Sr2MnTe3 (space group Pnma) was studied in r2SCAN+rVV10, where its ∂Eg/∂p equals -70.4 meV/GPa, its calculated volumetric deformation potential of the energy gap equals 2.54 eV, its calculated aV (lowest direct gap) equals 2.54 eV, its d(log moment)/d(log volume) equals 0.10 and its modulus of hydrostatic compression equals 36.1 GPa.
cubic Cu3 S4 Sn1 (space group P4̄3m, No. 215) was studied in r2SCAN, where its Cu 3d PDOS at EF (states/eV/Cu atom) equals 0.63, its Sn 5s PDOS at EF (states/eV/Sn atom) equals 0.010, its Sn 5p PDOS at EF (states/eV/Sn atom) equals 0.039 and its S 3p PDOS at EF (states/eV/S atom) equals 0.48.
BiSc6Se3S2 (space group C2/m) was studied in r2SCAN, where its Bi 6s PDOS at EF (states/eV/Bi atom) equals 0.004, its Bi 6p PDOS at EF (states/eV/Bi atom) equals 0.099, its Sc 3d PDOS at EF (states/eV/Sc atom) equals 0.81, its Se 4p PDOS at EF (states/eV/Se atom) equals 0.054 and its S 3p PDOS at EF (states/eV/S atom) equals 0.034.
Within r2SCAN shifted to the HSE06 gap, monoclinic Ga1 Li1 O6 Si2 (space group C2/c, No. 15) is found to have a refractive index along the b axis at 589 nm of 1.68, a RI at 589 nm (almost normal to the bc plane) of 1.68 and a n at 589 nm along the indicatrix axis 7° from the crystallographic c axis of 1.69.
Within r2SCAN, tetragonal Mg1 Pt4 Zn2 Zr1 (space group P4/mmm, No. 123) is found to have a minimum Mg–Pt interatomic distance of 2.72 Å, a minimum Pt–Zn interatomic distance of 2.72 Å and a minimum Zr–Pt interatomic distance of 2.76 Å.
triclinic C₆H₁₂MgO₁₄P₂ (space group P1̄, No. 2) was studied in r2SCAN+rVV10, where its minimum H–O interatomic distance equals 0.97 Å, its minimum H–C interatomic distance equals 1.08 Å, its minimum C–O interatomic distance equals 1.23 Å, its shortest C–C bond length equals 1.33 Å, its minimum P–O interatomic distance equals 1.48 Å and its minimum Mg–O interatomic distance equals 2.01 Å.
Within r2SCAN, tetragonal Co1 Pt3 Sc2 Si4 (space group P4̄m2, No. 115) is found to have a DOS at EF with SOC of 0.45 per eV per atom and a binding energy per atom relative to free atoms (SOC included) of 5.62 eV per atom.
monoclinic Np3 P6 Sc1 U2 (space group C2/m, No. 12) was studied in r2SCAN, where its volume per atom equals 22.9 Å^3/atom.
monoclinic Cs2 Pm2 S6 U1 (space group C2/m, No. 12) was studied in r2SCAN+rVV10, where its Cs-site Vzz equals -12.0 ×10²¹ V/m², its η of the EFG at Cs equals 0.11, its absolute value of eQV_zz/h at the cesium nucleus equals 0.999 MHz and its position of the highest-frequency peak in the cesium NQR spectrum equals 0.214 MHz.
Within r2SCAN, PtAu (space group R-3m) is found to have an elastic shear modulus of 46.8 GPa, a tensile modulus of 131 GPa, a transverse contraction ratio of 0.40, a mass density of 20 g/cm3, a modulus of hydrostatic compression of 210 GPa and an elastic anisotropy (universal index) of 1.4.
Within r2SCAN+rVV10, Ba6AuN (space group P-31m) is found to have a magnetisation μ0M of 0.046 T and a spin polarization at the Fermi level of 26 %.
monoclinic Ag2 Zn1 (space group C2/c, No. 15) was studied in r2SCAN, where its silver 4d occupation number per atom equals 9.9, its centre of gravity of the occupied Ag 4d states with respect to the Fermi energy equals -5.12 eV, its zinc 3d occupation number per atom equals 10 and its centre of gravity of the occupied Zn 3d states with respect to the Fermi energy equals -7.71 eV.
rhombohedral Cd1 Pb1 S2 (space group R3̄m, No. 166) was studied in r2SCAN, where its effective mass of electrons equals 0.25 m₀.
Within r2SCAN, orthorhombic Co5 Ga6 Mn1 (space group Immm, No. 71) is found to have a volume per atom of 12.1 Å^3/atom.
Within r2SCAN, Ba2PtSn6 (space group P-3m1) is found to have an unscreened free-carrier plasma energy ħω_p of 3.84 eV, a smallest eigenvalue of the unscreened plasma frequency tensor of 3.46 eV, an energy of the lowest-lying plasmon of 11.54 eV, a −Re(ε)/Im(ε) at a wavelength of 633 nm of 0.09, a solar absorptance αs (opaque) of 41 % and a VLT (10 nm film) of 25 %.
monoclinic Cu1 Ni1 O8 S2 (space group P2₁/c, No. 14) was studied in r2SCAN+U, where its m* of holes at 5° from the a-axis equals 1.7 m₀, its valence-band hole effective mass at an angle of 5° to the reciprocal axis c* equals 7.4 m₀ and its b-axis hole mass mh,b equals 23 m₀.